At the HSE06 on r²SCAN geometries level, an O atom (bonded to 1 In and 3 Ga at 1.84 to 2.38 Å) in amorphous InGaO_x (In/Ga = 1/2) (sample 8, generated by quenching, no defect introduced) (remark: such values missed their lab check; a learned potential made the glass) shows a quadrupole coupling C_Q of ¹⁷O of 3.28 MHz.
According to LAK on r²SCAN geometries, an O atom (bonded to 2 In and 2 Zn; 2.94 Å from the defect) at an O vacancy (charge +2; the missing O was bonded to 2 In and 2 Zn; nearest metals In at 2.2 Å, Zn at 2.2 Å, In at 2.3 Å, Zn at 2.8 Å and Zn at 3.4 Å) in amorphous InZnO_x (In/Zn = 1/2) (remark: such values missed their lab check; a learned potential made the glass) has a quadrupole coupling C_Q of ¹⁷O of -3.08 MHz.
According to r2SCAN meta-GGA, an O atom (bonded to 2 Ga and 1 Zn at 1.83 to 2.05 Å) (the lower in coupling of 2 such) in amorphous Ga-Zn oxide (Ga:Zn = 5:1) (defect-free, quenched sample 4) (remark: such values missed their lab check; a learned potential made the glass) has a quadrupole coupling C_Q of ¹⁷O of 4.85 MHz and a field-gradient asymmetry η of 0.34.
According to r2SCAN meta-GGA, an O atom (bonded to 3 Ga; 3.25 Å from the defect) at an O vacancy holding one H (charge +1; as H on metal; the missing O was bonded to 2 Ga and 1 Zn; nearest metals Ga at 1.6 Å, Zn at 1.9 Å, Ga at 2.1 Å, Zn at 3.4 Å and Zn at 3.7 Å) in amorphous GaZnO_x (Ga/Zn = 2/1) (remark: such values missed their lab check; a learned potential made the glass) has a quadrupole coupling C_Q of ¹⁷O of 3.71 MHz and a field-gradient asymmetry η of 0.76.
According to r2SCAN meta-GGA, an O atom (bonded to 2 In and 2 Ga; 2.81 Å from the defect) at an O vacancy with one H 2.1 Å away (charge -1; as H on metal; the missing O was bonded to 1 In and 2 Ga; the metals nearest to the vacant site are Ga at 1.6 Å, Ga at 1.6 Å, In at 2.3 Å, Ga at 3.5 Å and Ga at 3.8 Å) in amorphous In-Ga-Zn oxide (In:Ga:Zn = 2:3:1) (remark: such values missed their lab check; a learned potential made the glass; metals trap two of the electrons, and in HSE06 such forms are almost never as stable as charge +1) has a quadrupole coupling C_Q of ¹⁷O of -3.74 MHz and a field-gradient asymmetry η of 0.81.
At the HSE06 on r²SCAN geometries level, an O atom (bonded to 1 Ga and 3 Zn; 3.63 Å from the defect) at interstitial H (charge -1; as H on metal; nearest metals Zn at 1.6 Å, Zn at 1.7 Å, Zn at 2.9 Å, Zn at 3.1 Å and Zn at 3.2 Å) in amorphous In-Ga-Zn-O (In:Ga:Zn = 1:3:6) (remark: such values missed their lab check; a learned potential made the glass; usually not the lowest form at this charge; includes a lasting rearrangement of the glass; the sign means little, as η is near 1) shows a quadrupole coupling C_Q of ¹⁷O of -3.92 MHz.
According to LAK on r²SCAN geometries, an O atom (bonded to 3 In; 3.62 Å from the defect) at an O vacancy (charge +2; the missing O was bonded to 3 In; nearest metals In at 1.9 Å, In at 2.2 Å, In at 2.5 Å, In at 3.0 Å and In at 3.2 Å) in amorphous InZnO_x (In/Zn = 2/1) (remark: such values missed their lab check; a learned potential made the glass) has a quadrupole coupling C_Q of ¹⁷O of 5.08 MHz.
According to HSE06 on r²SCAN geometries, an O atom (bonded to 3 Ga; 2.87 Å from the defect) at interstitial H (charge -1; as H on metal; nearest metals Ga at 1.6 Å, In at 2.3 Å, Ga at 3.0 Å, In at 3.1 Å and Ga at 3.2 Å) in amorphous InGaO_x (In/Ga = 1/5) (remark: such values missed their lab check; a learned potential made the glass; usually not the lowest form at this charge) has a quadrupole coupling C_Q of ¹⁷O of 5.21 MHz.
At the r2SCAN meta-GGA level, an O atom (bonded to 1 In, 2 Ga and 1 Zn; to 1 In, 1 Ga and 1 Zn without the defect; 2.67 Å from the defect) at an O vacancy with one H 4.0 Å away (charge +1; as H on metal; the missing O was bonded to 1 In and 2 Zn; the metals nearest to the vacant site are Zn at 1.8 Å, In at 2.2 Å, Zn at 2.3 Å, In at 2.8 Å and Ga at 3.1 Å) in amorphous InGaZnO4 quenched at 270 K/ps (remark: such values missed their lab check; a learned potential made the glass; includes a lasting rearrangement of the glass) shows a quadrupole coupling C_Q of ¹⁷O of -3.81 MHz and a field-gradient asymmetry η of 0.70.
According to HSE06 on r²SCAN geometries, an O atom (bonded to 4 Zn; 3.13 Å from the defect) at an O vacancy (charge 0; the missing O was bonded to 2 Ga and 2 Zn; nearest metals Ga at 1.5 Å, Zn at 1.5 Å, Ga at 1.9 Å, Zn at 2.9 Å and Ga at 3.5 Å) in amorphous GaZnO_x (Ga/Zn = 1/2) (remark: such values missed their lab check; a learned potential made the glass) has a quadrupole coupling C_Q of ¹⁷O of -2.59 MHz.
At the r2SCAN meta-GGA level, an O atom (bonded to 3 In and 1 Zn; 3.56 Å from the defect) at an O vacancy (charge 0; the missing O was bonded to 3 In and 1 Zn; nearest metals In at 1.9 Å, Zn at 2.3 Å, In at 2.4 Å, In at 2.5 Å and Zn at 2.8 Å) in amorphous In-Ga-Zn-O (In:Ga:Zn = 2:1:3) (remark: such values missed their lab check; a learned potential made the glass; it may ionize in a larger cell) shows a quadrupole coupling C_Q of ¹⁷O of 2.47 MHz and a field-gradient asymmetry η of 0.68.
At the HSE06 on r²SCAN geometries level, an O atom (bonded to 1 Ga and 3 Zn; 3.00 Å from the defect) at an O vacancy holding one H (charge -1; as H on metal; the missing O was bonded to 2 Ga and 2 Zn; nearest metals Zn at 1.3 Å, Ga at 1.9 Å, Ga at 2.4 Å, Zn at 2.5 Å and Zn at 2.9 Å) in amorphous In-Ga-Zn-O (In:Ga:Zn = 1:1:4) (remark: such values missed their lab check; a learned potential made the glass; metals trap two of the electrons, and in HSE06 such forms are almost never as stable as charge +1) shows a quadrupole coupling C_Q of ¹⁷O of -3.30 MHz.
At the HSE06 on r²SCAN geometries level, an O atom (bonded to 2 In and 1 Ga; 3.63 Å from the defect) at an O vacancy holding one H (charge -1; as H on metal; the missing O was bonded to 1 In, 1 Ga and 1 Zn; nearest metals Ga at 1.8 Å, Zn at 1.9 Å, Zn at 2.5 Å, In at 2.7 Å and Ga at 3.6 Å) in amorphous In-Ga-Zn-O (In:Ga:Zn = 2:1:2) (remark: such values missed their lab check; a learned potential made the glass; it may ionize in a larger cell; metals trap two of the electrons, and in HSE06 such forms are almost never as stable as charge +1) shows a quadrupole coupling C_Q of ¹⁷O of 5.99 MHz.
At the r2SCAN meta-GGA level, an O atom (neighbours In at 2.09 Å (which has 6 O), In at 2.21 Å (5 O), In at 2.22 Å (6 O), Zn at 2.37 Å (5 O); 2.62 Å from the defect) at an O vacancy with one H 2.2 Å away (charge -1; as H on metal; the missing O was bonded to 2 In and 1 Zn; the metals nearest to the vacant site are In at 1.6 Å, Zn at 1.7 Å, In at 2.4 Å, Ga at 3.3 Å and In at 3.5 Å) in amorphous In-Ga-Zn-O (In:Ga:Zn = 3:1:1) (remark: such values missed their lab check; a learned potential made the glass; it may ionize in a larger cell; metals trap two of the electrons, and in HSE06 such forms are almost never as stable as charge +1; the sign means little, as η is near 1) shows a quadrupole coupling C_Q of ¹⁷O of -3.31 MHz and a field-gradient asymmetry η of 0.94.
According to LAK on r²SCAN geometries, an O atom (neighbours Zn at 1.89 Å (which has 4 O), In at 2.07 Å (5 O), In at 2.14 Å (5 O), In at 2.34 Å (4 O); 2.79 Å from the defect) at an O vacancy (charge 0; the missing O was bonded to 3 In; nearest metals In at 1.5 Å, In at 1.9 Å, In at 2.7 Å, In at 2.8 Å and Zn at 2.9 Å) in amorphous In-Zn oxide (In:Zn = 5:1) (remark: such values missed their lab check; a learned potential made the glass) has a quadrupole coupling C_Q of ¹⁷O of 3.16 MHz and a field-gradient asymmetry η of 0.35.
According to HSE06 on r²SCAN geometries, an O atom (bonded to 2 In and 2 Zn at 1.93 to 2.20 Å) (the higher in coupling of 2 such) in amorphous InZnO_x (In/Zn = 1/1) (sample 7, generated by quenching, no defect introduced) (remark: such values missed their lab check; a learned potential made the glass) has a quadrupole coupling C_Q of ¹⁷O of 1.40 MHz.